First-principles data

Q: What does DFT (r2SCAN) give for a-In-Ga-Sn-O (In:Ga:Sn = 4:1:1) containing an H_i defect (-1 charge, hydroxyl H on an O linked to In at 2.16, 2.16 Å, next O at 1.75 Å from H) (remark: a learned potential made the glass; this method's wavenumbers just missed their lab check)?
A: The harmonic ν(O-H) is 3308 cm⁻¹, the O-H bond length is 0.983 Å and the Bader atomic charge of H is 0.62 e.

Q: What does PBE0-D3(BJ)//ωB97X-D3(BJ) give for the gas-phase dissociative ionization e⁻ + EtCp → C5H4⁺ (SMILES [C]1C=CC=C1) + C2H5 + 2 e⁻ (parent molecule: ethylcyclopentadienyl radical) (remark: not checked against measurements)?
A: The 0 K thermochemical limit for the reaction is 12.84 eV.

Q: What does hybrid DFT (HSE06) give for Zn on Ga's site next to interstitial H in InGaZnO4 (space group P2/m) (Ga and Zn ordered in rows, charge +1, spin 1/2, about C1 symmetry, nucleus: Zn with 4 O at 1.93 to 1.99 Å, 2.48 Å from the atom with the most spin) (remark: the isotropic part lacks core polarization)?
A: The smallest-magnitude principal value of the ⁶⁷Zn hyperfine tensor is -16.9 MHz, the intermediate-magnitude principal value of the ⁶⁷Zn hyperfine tensor is -24.2 MHz and the zinc-67 hyperfine interaction along the principal axis of strongest coupling is -25.9 MHz.

Q: What does B2GP-PLYP-D3(BJ)//ωB97X-D3(BJ) give for FeI2⁻ formation from gaseous FeI2(CO) by electron-induced dipolar dissociation with loss of CO⁺ (remark: not checked against measurements)?
A: The 0 K thermochemical limit for the reaction is 12.13 eV.

Q: What does rev-vdW-DF2//r²SCAN+rVV10 give for the etch step (*O)2SiF(OH) + HF(g) + NH3(g) → (*O)2SiF2 + H2O(g) + NH3(g) (HF replacing OH, with NH3 as the proton's relay) on α-quartz SiO2(0001) with a geminal silanol density of 9.7 nm⁻² (lateral cell size: 1.44 nm²) (remark: r2SCAN+rVV10 missed its lab check on barriers; a higher saddle may lie on the way; the saddle covers only a later part of the step; the saddle may be that of another motion)?
A: The E(TS) − E(separated reactants) is -0.55 eV.

Task: estimate the RPBE ΔSCF on r²SCAN+rVV10 geometries result for an O atom (bonded to C and Ge; one of 4 alike) of gaseous tetramethoxygermane (Ge(OMe)4) (single molecule in vacuum).
Answer: O 1s ionization potential (IP, relative to vacuum, aligned to one experimental line) 537.72 eV and ΔBE(O 1s) vs. gas-phase H2O (reference O bonded to 2 H) -2.18 eV

Q: What does HSE06 on r²SCAN+rVV10 geometries give for monoclinic (P21/c) HfO2 with Gd on 6.25% of the cation sites and compensating vacancies on 1.56% of the O sites (clamped to the polar phase's (001) plane at 0% biaxial strain, in its own lowest orientation, one quasi-random Hf30Gd2O63 cell) (remark: not checked against measurements; 4f levels left out)?
A: The theoretical band gap (counting any defect levels) is 5.47 eV.

Q: What does transition-state theory on rev-vdW-DF2//r²SCAN+rVV10 (no better than guessing on published processes) give for the initial uptake of triethylaluminium after the inhibitor (dimethylamino)trimethylsilane (100 Pa; a layer with a one-molecule gap in each cell wherever it stays) on W(110) (bare) against a-Si3N4 terminated by NH2 at 4.3 per nm² and NH at 4.3 per nm² (at 10 Pa precursor) (remark: this method missed its lab check on sticking probabilities; first steps on ideal surfaces, not a film's selectivity; one patch of a glass that a learned potential made; the limits are for a further step that takes 1 s or no time; the slab has a lower form; this approach missed its lab check on selectivity; uptake on W(110) may be too high)?
A: The minimum log10 ratio of the uptake rate on W(110) to that on Si3N4 at 350 °C is 0.1 and the log10(uptake rate on W(110) / uptake rate on Si3N4) at 350 °C, upper limit is 1.8.